DFT results

r²SCAN+rVV10 run on hydrogenated amorphous silicon carbon nitride (SiCN:H) with 21 at.% H (model composition Si₄₆N₃₂C₂₆H₂₈), reaction Si-H + HBr → Si-Br + H2 of one molecule with one Si-H bond, at one 1.49 Å bond picked as typical, with the attacked Si bonded to 1 H, 1 N and 2 C, and the leaving H to 1 Si, with the molecule beside it, before it reacts (remark: the glass is a bond-switching model) finished: internuclear distance r between the attacked silicon and the leaving hydrogen = 1.46 angstrom, distance between the attacked Si and the Br of the molecule = 3.15 angstrom, interatomic distance between the reacting molecule's Br and the migrating H = 1.44 angstrom, internuclear distance r between the leaving and transferred H atoms = 1.92 angstrom